According to PBEsol+DMFT, TaMoN (P4/nmm, #129) has a largest screened d-shell local moment in the paramagnetic phase of 0.134 Bohr magnetons, a largest unscreened (instantaneous) d-shell local moment of 1.644 Bohr magnetons and a mass enhancement factor of 1.103.

According to r2SCAN+D3(BJ)-ATM+SOC, ordered Hf0.5Zr0.5B2 (Immm, #71) (in the unit cell of HfTaB4) has a mean density of states in a window of roughly ±0.2 eV centred on E_F of 0.095 states/eV per atom.

According to HLE17, MgNiP (P4/nmm) has a theoretical band-gap energy of 0.00 eV.

According to GGA-PBEsol, ordered Ti0.5Zr0.5VN2 (P3m1, #156) has a bulk modulus K of 238 GPa.